{"compound": "K2PtPaO6", "space_group": "Fm-3m, #225", "method": "r2SCAN", "real part of the dielectric function at 633 nm": 3.8, "imaginary part of the relative permittivity at 633 nm": 0.29}
{"compound": "Mg2IrAl", "space_group": "P63/mmc, #194", "method": "r2SCAN", "real part of the dielectric function at 633 nm": 3.1, "imaginary part of the relative permittivity at 633 nm": 11}
{"compound": "La2RhIn", "space_group": "Cmcm, #63", "method": "r2SCAN", "real part of the dielectric function at 633 nm": 2.0, "imaginary part of the relative permittivity at 633 nm": 16}
{"compound": "Cu15Al4Ge", "space_group": "P4/mmm, #123", "method": "r2SCAN", "real part of the dielectric function at 633 nm": -12, "imaginary part of the relative permittivity at 633 nm": 5.0}
{"compound": "Sc4Ir3Zn", "space_group": "I4/mmm, #139", "method": "r2SCAN", "real part of the dielectric function at 633 nm": -5.9, "imaginary part of the relative permittivity at 633 nm": 11}
{"compound": "CaIr2Zn4", "space_group": "I4/mmm, #139", "method": "r2SCAN", "real part of the dielectric function at 633 nm": -4.4, "imaginary part of the relative permittivity at 633 nm": 7.8}
{"compound": "La2Ir4AlGe3", "space_group": "P-4m2, #115", "method": "r2SCAN", "real part of the dielectric function at 633 nm": 2.5, "imaginary part of the relative permittivity at 633 nm": 15}
{"compound": "Sr3Pt8Ge", "space_group": "R3m", "method": "r2SCAN", "real part of the dielectric function at 633 nm": 1.6, "imaginary part of the relative permittivity at 633 nm": 22}
{"compound": "BaLaTi2O6", "space_group": "P4/mmm, #123", "method": "r2SCAN+U", "real part of the dielectric function at 633 nm": 3.2, "imaginary part of the relative permittivity at 633 nm": 0.55}
{"compound": "CaLaNi4Ge2", "space_group": "P-6m2", "method": "r2SCAN", "real part of the dielectric function at 633 nm": -1.6, "imaginary part of the relative permittivity at 633 nm": 10}
{"compound": "Ag3PdF8", "space_group": "R-3m, #166", "method": "r2SCAN", "real part of the dielectric function at 633 nm": 1.9, "imaginary part of the relative permittivity at 633 nm": 3.1}
{"compound": "ZrNiGe2", "space_group": "P4/nmm, #129", "method": "r2SCAN", "real part of the dielectric function at 633 nm": 0.67, "imaginary part of the relative permittivity at 633 nm": 19}
{"compound": "SrBi(CO3)2", "space_group": "C2/c", "method": "r2SCAN", "real part of the dielectric function at 633 nm": 1.8, "imaginary part of the relative permittivity at 633 nm": 0.09}
{"compound": "Zr4C2As", "space_group": "Cmcm, #63", "method": "r2SCAN", "real part of the dielectric function at 633 nm": 2.3, "imaginary part of the relative permittivity at 633 nm": 13}
{"compound": "NiGeAs", "space_group": "Pmn21, #31", "method": "r2SCAN", "real part of the dielectric function at 633 nm": 13, "imaginary part of the relative permittivity at 633 nm": 30}
{"compound": "Ba5Ge2Si", "space_group": "I4/mcm, #140", "method": "r2SCAN", "real part of the dielectric function at 633 nm": 6.0, "imaginary part of the relative permittivity at 633 nm": 15}